DFT results

Crystal, Space group, Case, Method, Remark, κL reduction at 300 K [%], Defect-induced thermal resistivity at 300 K [m K/kW]
3C-SiC, F-43m, "V on Si's site, charge +1, no free-carrier scattering, 1e20 defects/cm³", HSE06 (partly with r2SCAN force constants) + T-matrix and Boltzmann transport, "the same calculation in r2SCAN missed its lab check on dopants that give free carriers; the defect's scattering is probably a little low; may not be converged in the phonon mesh; from a small supercell, whose images affect the defect strongly", 45, 1.5